First-principles data

crystal	space group	functional	remark	result
hexagonal Ge2In3La3Rh	P-62m, No. 189	r2SCAN meta-GGA	-	resistivity times mean free path along worst axis 55.7 ×10⁻¹⁶ Ω m²
orthorhombic CuLa2S5Ti	Cmc21, No. 36	r2SCAN meta-GGA	-	volume 21 Å³ per atom
trigonal BaF9Rb3Zn2	P-3m1, No. 164	r2SCAN meta-GGA	-	electron mass (in the ab plane) 0.51 m_e; electron mass (along c) 0.52 m_e
orthorhombic BaCa2Zn4	Immm, No. 71	r2SCAN meta-GGA	-	theoretical band gap 0.0 eV
monoclinic Br5CeCsLi	C2/c, No. 15	r2SCAN+U	-	quadrupole coupling size (Li) 0.023 MHz; highest NQR line (Li) 0.013 MHz
orthorhombic NbPt5	Cmmm, No. 65	r2SCAN meta-GGA	-	formation energy -0.5 eV per atom
orthorhombic CaCuSSe2Tb	Cmcm, No. 63	HSE06 hybrid DFT	4f levels left out	theoretical band gap 1.8 eV
hexagonal KSbSn	P63mc, No. 186	r2SCAN+rVV10	-	distance to the next valence band 0.59 eV
monoclinic InPdPt2	P21/m, No. 11	r2SCAN meta-GGA	-	quadrupole coupling size (In) 107 MHz; highest NQR line (In) 17.7 MHz
tetragonal InNiPd6	P4/mmm, No. 123	r2SCAN meta-GGA	-	states at the Fermi level 1.00 per eV per atom
monoclinic Ga2GeLa8	C2/m, No. 12	r2SCAN meta-GGA	-	reflectance (450 nm) 62 %; reflectance (550 nm) 63 %; reflectance (633 nm) 63 %; reflectance (650 nm) 63 %
orthorhombic Cu2K2Te4Zr	C222, No. 21	r2SCAN+rVV10	-	mean Bader basin volume (K) 22.6 Å³; mean Bader basin volume (Cu) 17.0 Å³; mean Bader basin volume (Zr) 16.3 Å³; mean Bader basin volume (Te) 43.4 Å³
tetragonal B4CeNi	I4/mmm, No. 139	r2SCAN meta-GGA	-	width of hyperbolic range 0.00 eV; mean interband ε2 from 800 to 2500 nm 34
monoclinic P2Pd8Sb	C2/m, No. 12	r2SCAN meta-GGA	-	absorption of a small sphere in water (400 to 700 nm) 20 μm²/μm³; absorption of a small sphere in water (700 to 1350 nm) 5.2 μm²/μm³
orthorhombic CaMnSrTe3	Cmcm, No. 63	r2SCAN+rVV10	-	hole mass (along b) 1.7 m_e; hole mass (along c) 1.9 m_e; hole mass (along a) 5.9 m_e
monoclinic CsCuS4U	P21/m, No. 11	r2SCAN+rVV10	-	quadrupole coupling size (Cu) 23.9 MHz; highest NQR line (Cu) 13.0 MHz